Calculated properties

Within BEEF-vdW, the (010) surface of MoRuNi (P21/m) (10.6 Å film) is found to have a WF of 5.0 eV.
The (112̄0) face of Au₂In₂Pd₃Sn (R3m) (11.1 Å film) was studied in optB88-vdW, where its WF equals 4.7 eV.
The (100) surface of CoPt4Cu5 (P-1) (8.5 Å film) was studied in HSE, where its WF equals 4.8 eV.
The (100) surface of SrRhGe3 (I4mm) (8.8 Å film) was studied in r²SCAN, where its WF equals 3.8 eV.